{"compound": "RhPtSb", "space_group": "F-43m", "method": "DFT-r2SCAN", "minimum Pt–Sb interatomic distance [Å]": 2.63, "minimum Rh–Sb interatomic distance [Å]": 2.63}
{"compound": "ordered K0.5Li0.5SrI3", "space_group": "R3", "method": "r2SCAN+rVV10", "minimum Li–I interatomic distance [Å]": 3.06, "minimum Sr–I interatomic distance [Å]": 3.23, "minimum K–I interatomic distance [Å]": 3.35}
{"compound": "NiAsP", "space_group": "Pmn21", "method": "DFT-r2SCAN", "minimum Ni–P interatomic distance [Å]": 2.24, "minimum As–P interatomic distance [Å]": 2.33}
{"compound": "ordered Cs1.5Rb0.5AuSb", "space_group": "Pm", "method": "r2SCAN+rVV10", "minimum Au–Sb interatomic distance [Å]": 2.65, "minimum Rb–Au interatomic distance [Å]": 3.61, "minimum Cs–Au interatomic distance [Å]": 3.67}
{"compound": "Ag4SnSb", "space_group": "P4/mmm", "method": "DFT-r2SCAN", "minimum Ag–Sn interatomic distance [Å]": 2.84, "minimum Ag–Sb interatomic distance [Å]": 2.87}
{"compound": "divanadium trioxide", "space_group": "P21/c", "method": "r2SCAN+U", "minimum V–O interatomic distance [Å]": 1.92}
{"compound": "silicon(IV) sulfide", "space_group": "P21/c", "method": "r2SCAN+rVV10", "minimum Si–S interatomic distance [Å]": 2.13}
{"compound": "Na4Sc3NpSe8", "space_group": "R-3m", "method": "DFT-r2SCAN", "minimum Sc–Se interatomic distance [Å]": 2.75, "minimum Np–Se interatomic distance [Å]": 2.88, "minimum Na–Se interatomic distance [Å]": 2.91}
{"compound": "Ti4Nb3", "space_group": "I4/mmm", "method": "DFT-r2SCAN", "smallest niobium–niobium separation d_min [Å]": 2.79, "minimum Ti–Nb interatomic distance [Å]": 2.81}
{"compound": "Y3Pd2Sn3", "space_group": "Cmcm", "method": "DFT-r2SCAN", "minimum Pd–Sn interatomic distance [Å]": 2.65, "minimum Y–Pd interatomic distance [Å]": 3.16, "minimum Y–Sn interatomic distance [Å]": 3.18}
{"compound": "BaMgZnIn2", "space_group": "I-4m2", "method": "DFT-r2SCAN", "minimum Mg–In interatomic distance [Å]": 2.86, "minimum Zn–In interatomic distance [Å]": 2.86, "minimum Ba–In interatomic distance [Å]": 3.69}
{"compound": "CaPdZn", "space_group": "P-62m", "method": "DFT-r2SCAN", "minimum Pd–Zn interatomic distance [Å]": 2.67, "minimum Ca–Pd interatomic distance [Å]": 2.93}
{"compound": "NaOsCl5", "space_group": "C2/c", "method": "r2SCAN+rVV10", "minimum Os–Cl interatomic distance [Å]": 2.28, "minimum Na–Cl interatomic distance [Å]": 2.68}
{"compound": "CaFeB4", "space_group": "Cmmm", "method": "DFT-r2SCAN", "smallest boron–boron separation d_min [Å]": 1.69, "minimum Fe–B interatomic distance [Å]": 2.21, "minimum Ca–B interatomic distance [Å]": 2.58}
{"compound": "Ta3W2Mo4", "space_group": "P-3m1", "method": "DFT-r2SCAN", "minimum Ta–Mo interatomic distance [Å]": 2.73, "minimum W–Mo interatomic distance [Å]": 2.74}
{"compound": "CaPb2CdTe4", "space_group": "P2/m", "method": "r2SCAN+rVV10", "minimum Cd–Te interatomic distance [Å]": 3.08, "minimum Ca–Te interatomic distance [Å]": 3.14, "minimum Pb–Te interatomic distance [Å]": 3.21}